First-principles data

According to r2SCAN+D3(BJ), monoclinic Ta₄Te₅S₃ in No. 6 (remark: doubtful: it includes the strain energy of another functional's geometry) has a mixing energy relative to TaS₂ and TaTe₂ in the R3m structure of 7.383 meV atom⁻¹.